With r2SCAN shifted to the HSE06 gap, we obtain for NOSbTh2 (I-4m2, No. 119) a theoretical excess of the optical onset over the energy gap of 0.06 eV, a direct absorption onset at α = 10 μm⁻¹ of 1.27 eV, a direct optical absorption coefficient α at λ = 589 nm of 11 per μm and an ideal solar cell efficiency for a 0.5 μm thick absorber with direct absorption only of 29.5 %.
Calculations on AsBa2I (R-3m, No. 166) with r2SCAN+rVV10 shifted to the HSE06 gap yield a theoretical excess of the optical onset over the energy gap of 0.02 eV, a direct absorption onset at α = 10 μm⁻¹ of 2.49 eV, a direct optical absorption coefficient α at λ = 589 nm of 6.0 per μm and an ideal solar cell efficiency for a 0.5 μm thick absorber with direct absorption only of 26.0 %.
Calculations on Au2HfTe3 (C2/m, No. 12) with r2SCAN+rVV10 shifted to the HSE06 gap yield a theoretical excess of the optical onset over the energy gap of 0.30 eV, a direct absorption onset at α = 10 μm⁻¹ of 1.55 eV, a direct optical absorption coefficient α at λ = 589 nm of 31 per μm and an ideal solar cell efficiency for a 0.5 μm thick absorber with direct absorption only of 22.5 %.
With r2SCAN+rVV10 shifted to the HSE06 gap, we obtain for CrSbSe3 (Pnma) a theoretical excess of the optical onset over the energy gap of 0.40 eV, a direct absorption onset at α = 10 μm⁻¹ of 1.89 eV, a direct optical absorption coefficient α at λ = 589 nm of 29 per μm and an ideal solar cell efficiency for a 0.5 μm thick absorber with direct absorption only of 21.4 %.
Calculations on LiTlCaO3 (P21/m) with r2SCAN shifted to the HSE06 gap yield a theoretical excess of the optical onset over the energy gap of 0.40 eV, a direct absorption onset at α = 10 μm⁻¹ of 3.51 eV, a direct optical absorption coefficient α at λ = 589 nm of 0.00 per μm and an ideal solar cell efficiency for a 0.5 μm thick absorber with direct absorption only of 6.5 %.
With r2SCAN+rVV10 shifted to the HSE06 gap, we obtain for FrAuNpTe3 (Cmcm) a theoretical excess of the optical onset over the energy gap of 0.41 eV, a direct absorption onset at α = 10 μm⁻¹ of 1.65 eV, a direct optical absorption coefficient α at λ = 589 nm of 17 per μm and an ideal solar cell efficiency for a 0.5 μm thick absorber with direct absorption only of 21.6 %.
Calculations on S6Sc2Tl3U (C2/m, No. 12) with r2SCAN shifted to the HSE06 gap yield a theoretical excess of the optical onset over the energy gap of 0.15 eV, a direct absorption onset at α = 10 μm⁻¹ of 1.19 eV, a direct optical absorption coefficient α at λ = 589 nm of 4.9 per μm and an ideal solar cell efficiency for a 0.5 μm thick absorber with direct absorption only of 26.2 %.
Calculations on thorium oxytelluride (P4/nmm, No. 129) with r2SCAN shifted to the HSE06 gap with spin–orbit coupling yield a theoretical excess of the optical onset over the energy gap of 0.34 eV, a direct absorption onset at α = 10 μm⁻¹ of 2.74 eV, a direct optical absorption coefficient α at λ = 589 nm of 5.7 per μm and an ideal solar cell efficiency for a 0.5 μm thick absorber with direct absorption only of 23.8 %.
Calculations on Li2PbPdCl8 (P-1) with r2SCAN+rVV10 shifted to the HSE06 gap yield a theoretical excess of the optical onset over the energy gap of 0.24 eV, a direct absorption onset at α = 10 μm⁻¹ of 2.26 eV, a direct optical absorption coefficient α at λ = 589 nm of 4.9 per μm and an ideal solar cell efficiency for a 0.5 μm thick absorber with direct absorption only of 24.9 %.
Calculations on CsCdNpTe3 (Cmcm) with r2SCAN+rVV10 shifted to the HSE06 gap yield a theoretical excess of the optical onset over the energy gap of 0.10 eV, a direct absorption onset at α = 10 μm⁻¹ of 2.82 eV, a direct optical absorption coefficient α at λ = 589 nm of 9.6 per μm and an ideal solar cell efficiency for a 0.5 μm thick absorber with direct absorption only of 24.6 %.
With r2SCAN+rVV10 shifted to the HSE06 gap, we obtain for ytterbium(III) bromide (R-3, No. 148) a theoretical excess of the optical onset over the energy gap of 0.04 eV, a direct absorption onset at α = 10 μm⁻¹ of 2.64 eV, a direct optical absorption coefficient α at λ = 589 nm of 0.00 per μm and an ideal solar cell efficiency for a 0.5 μm thick absorber with direct absorption only of 11.8 %.
Calculations on zinc selenide (R3m, No. 160) with r2SCAN shifted to the HSE06 gap yield a theoretical excess of the optical onset over the energy gap of 0.04 eV, a direct absorption onset at α = 10 μm⁻¹ of 3.82 eV, a direct optical absorption coefficient α at λ = 589 nm of 0.00 per μm and an ideal solar cell efficiency for a 0.5 μm thick absorber with direct absorption only of 12.6 %.
Calculations on tetragonal bismuth oxyiodide (P4/nmm, No. 129) with r2SCAN shifted to the HSE06 gap with spin–orbit coupling yield a theoretical excess of the optical onset over the energy gap of 0.25 eV, a direct absorption onset at α = 10 μm⁻¹ of 2.62 eV, a direct optical absorption coefficient α at λ = 589 nm of 0.52 per μm and an ideal solar cell efficiency for a 0.5 μm thick absorber with direct absorption only of 17.5 %.
Calculations on Cs3Cu2F9Rb (P-3m1, No. 164) with r2SCAN shifted to the HSE06 gap yield a theoretical excess of the optical onset over the energy gap of 0.03 eV, a direct absorption onset at α = 10 μm⁻¹ of 0.90 eV, a direct optical absorption coefficient α at λ = 589 nm of 0.055 per μm and an ideal solar cell efficiency for a 0.5 μm thick absorber with direct absorption only of 16.2 %.
Calculations on Nd7O4Se8V (Pbam, No. 55) with r2SCAN shifted to the HSE06 gap (remark: 4f levels left out) yield a theoretical excess of the optical onset over the energy gap of 1.01 eV, a direct absorption onset at α = 10 μm⁻¹ of 3.98 eV, a direct optical absorption coefficient α at λ = 589 nm of 0.00 per μm and an ideal solar cell efficiency for a 0.5 μm thick absorber with direct absorption only of 2.5 %.
Calculations on MgP2Sr2 (Ibam, No. 72) with r2SCAN+rVV10 shifted to the HSE06 gap yield a theoretical excess of the optical onset over the energy gap of 0.06 eV, a direct absorption onset at α = 10 μm⁻¹ of 2.85 eV, a direct optical absorption coefficient α at λ = 589 nm of 1.5 per μm and an ideal solar cell efficiency for a 0.5 μm thick absorber with direct absorption only of 20.7 %.